Simulation summary

Task: estimate the DFT (r2SCAN) result for a (010)-oriented Mo₂P₃As surface (Cm, no. 8) (4.7 Å film).
Answer: average nearest-neighbor distance 2.251 Å, geometric slab thickness excluding atomic radii 3.830 Å and shortest interatomic distance 2.161 Å

Task: estimate the DFT (r2SCAN) result for a (101̄0)-oriented CoNiAs surface (P6̄2m, no. 189) (10.4 Å film).
Answer: average nearest-neighbor distance 2.287 Å, geometric slab thickness excluding atomic radii 8.867 Å and shortest interatomic distance 2.227 Å

Q: What does DFT (PBEsol) give for a (10-10) film of Ta2Nb (about 12 Å thick ({211} on the underlying cubic axes), with Cr for the outermost Ta)?
A: The average nearest-neighbor distance is 2.629 Å, the thickness d from the bottommost to the topmost atom is 9.873 Å and the nearest-neighbor distance between a substituted site and the rest of the film is 2.466 Å.

Q: What does DFT (PBEsol) give for a (0001)-oriented MnPt₃ surface (P6₃/mmc, no. 194) (6.8 Å film)?
A: The average nearest-neighbor distance is 2.708 Å, the geometric slab thickness excluding atomic radii is 4.488 Å and the shortest interatomic distance is 2.687 Å.

Task: estimate the DFT (r2SCAN) result for a (001)-oriented V surface (Pm3̄n, no. 223) (8.9 Å film).
Answer: average nearest-neighbor distance 2.412 Å, geometric slab thickness excluding atomic radii 7.368 Å and shortest interatomic distance 2.234 Å

Q: What does DFT (r2SCAN) give for a (101̄0)-oriented HfZr₂ surface (P6/mmm, no. 191) (8.6 Å film)?
A: The average nearest-neighbor distance is 2.922 Å, the geometric slab thickness excluding atomic radii is 7.117 Å and the shortest interatomic distance is 2.820 Å.

Task: estimate the DFT (r2SCAN) result for the (110) surface of Ti3Fe2Pd (P4/mmm) (10.1 Å film).
Answer: average nearest-neighbor distance 2.491 Å, geometric slab thickness excluding atomic radii 8.459 Å and shortest interatomic distance 2.304 Å

Q: What does hybrid DFT (HSE06) give for the (100) surface of YTaO4 (Pmn21) (8.9 Å film)?
A: The average nearest-neighbor distance is 1.938 Å, the geometric slab thickness excluding atomic radii is 8.561 Å and the shortest interatomic distance is 1.789 Å.